First-principles data

Formula	System	Method	Remark	Energy change of reaction from isolated reactants to adsorbed products [eV]
amorphous HfO2 with 6.7 F per nm²	reaction [C4H9S]* + Ru(tmm)(CO)3 → [C4H9S]Ru(tmm)(CO)2* + CO (Ru(tmm)(CO)3 = tricarbonyl(trimethylenemethane)ruthenium) at a full inhibitor layer of butanethiol (bound by BuSH + F* → C4H9S* + HF; 4.2 per nm²), less one molecule per cell,, 1.19 nm² cell	rev-vdW-DF2//r²SCAN+rVV10	not checked against measurements; one patch of a glass that a learned potential made; the slab has a lower form	0.83